Computed values

LDA run on UPdIn (space group P-62m), (10-10) surface, 6.2 Å film finished: net moment = 0.89 μB per atom
HSE06 run on Ca2Pt4Al3Si (space group P-4m2, No. 115), substitutional tin impurity at the aluminum site (5-fold site), 1/12 substitution finished: density of states within about 0.4 eV of the Fermi level = 0.376 states/eV per atom
WC run on Mn4VFeAl2 (space group P4/mmm) (remark: doubtful) finished: theoretical band gap = 0.00 eV
vdW-DF run on GeAs2Te4 (space group R-3m, No. 166), substitutional chlorine impurity at the tellurium site (6-fold site), 1/16 substitution (remark: doubtful: it includes the strain energy of another functional's geometry) finished: substitution energy = -1.10 eV
PBEsol run on K2MnH6 (space group Fm-3m, No. 225) finished: Poisson's ratio (Hill average) = 0.264, longitudinal speed of sound in a polycrystal = 3.965 km/s, transverse speed of sound in a polycrystal = 2.245 km/s, elastic Debye temperature = 303.8 K
SevenNet-0 (machine-learned potential) run on (110) TaPdZn2 surface (space group P4/mmm, No. 123), slab thickness = 10.1 Å finished: surface energy = 1.63 J/m²
HSE06 run on RhIn2, (10-10) thin film, approx. thickness 13 Å, Mg instead of the outermost In finished: theoretical band gap = 0.00 eV
HSE06 run on RhPt2Zn (space group I4/mmm) (remark: doubtful: it includes the strain energy of another functional's geometry) finished: energy of formation = -0.40 eV per atom
r2SCAN run on NiRhF6 (space group P312, No. 149) finished: energy of formation = -1.92 eV per atom
r2SCAN run on BaScAu (space group P4/nmm), (100) surface, 12.0 Å film finished: work function = 2.52 eV
r2SCAN run on Zr10MnSb5 (space group C2, No. 5), neutral missing zirconium atom (15-fold site), periodic cell with 32 atoms finished: density of states within about 0.4 eV of the Fermi level = 0.776 states/eV per atom, spin polarisation near the Fermi level = 1.19 %, net spin moment of the cell = 6.089 μB, largest spin moment on one atom = 3.744 μB
HSE03 run on MgIn2As2, (10-10) thin film, ca. 10 Å thick, in the ordered crystal's own setting, outermost In sites occupied by Tl finished: theoretical band gap = 0.00 eV